DFT results

MnNbSi (F-43m) by r2SCAN -> largest atomic moment 2.30 μB, magnetisation 0.48 T, size of the spin polarisation at Fermi level 98 %, lead of parallel spins over the best other order 62.3 meV per magnetic atom